DFT results

| crystal | symmetry | case | functional | E_ad for OH adsorption [eV] |
|---|---|---|---|---|
| lanthanum ferroborate (LaFe3(BO3)4) | R32 | (01-12)-oriented surface | r²SCAN+U | 1.17 |
| (10-10) Mn3Mg2O8 surface | P6_3mc | - | r²SCAN+U | 0.80 |